First-principles data

| Compound | Space group | Case | Functional | Work function [eV] | lab value |
|---|---|---|---|---|---|
| Ru-Cu-Al compound RuCuAl3 | I4mm, tetragonal | (1 1 0) slab, film thickness 8.8 Å | BLYP | 4.03 | - |
| gallium-III | - | (0 0 1) slab, film thickness 11.2 Å | HSE06 | 4.05 | Ga (phase not stated): work function 4.2 eV (polycrystal or average over low-index faces) |
| Rh-Al compound Rh5Al | Cmmm, orthorhombic | (1 0 0) slab, film thickness 11.3 Å | HSE06 | 4.89 | - |
| HfTa4Si3 | I4/mcm | (101) surface, 11.3 Å film | TM | 4.16 | - |
| vanadium aluminum germanide V8AlGe2 | C2/m, monoclinic | (1 0 0) slab, film thickness 10.8 Å | HISS | 4.07 | - |
| niobium iron arsenide Nb6FeAs2 | P-62m, hexagonal | (10-10) slab, film thickness 18.3 Å | r²SCAN+rVV10 | 4.20 | - |
| SrRu2GeAs | I4mm | (100) surface, 4.2 Å film | r2SCAN | 3.96 | - |
| NbMo2S2Se4 | Cm, monoclinic | 2D slab, 2-layer slab | OFR2 | 5.54 | - |
| Ca2NiCu | R3m | (11-20) surface, 6.1 Å film | HSE06 | 3.20 | - |
| Sb5Se8 | F-43m, cubic | (0 0 1) slab, film thickness 11.7 Å | r²SCAN+D4+SOC | 4.79 | - |
| Hf-Zn compound Hf3Zn2 | P4/mmm, tetragonal | (1 1 0) slab, film thickness 6.8 Å | PBEsol | 4.26 | - |
| Ga-Sn compound Ga8Sn | I4/mmm, tetragonal | (1 1 0) slab, film thickness 18.4 Å | r2SCAN | 4.27 | - |
| PdTeSe | P21/m, monoclinic | (0 1 0) slab, film thickness 5.9 Å | r²SCAN+SOC | 5.17 | - |
| Mg-Pt-Pd compound Mg2PtPd3 | Cmmm, orthorhombic | (0 1 0) slab, film thickness 18.2 Å | r²SCAN+SOC | 4.43 | - |
| Pt4Cu3Sn | I4/mmm | (100) surface, 10.0 Å film | r2SCAN | 4.90 | - |
| Ti-Rh compound TiRh2 | - | thin (010)-oriented layer, ~12 Å thick, outermost Ti replaced by Hf | HSE03 | 4.70 | - |